{"formula": "BaSrCa2Bi2O", "sg": "I4mm, no. 107", "xc": "DSH", "calculated band gap [eV]": 1.17}
{"formula": "lead tetrabromide (PbBr4)", "sg": "C2/c, no. 15", "case": "at 8 GPa", "xc": "PBEsol+D3(BJ)", "calculated E_g^dir [eV]": 0.758}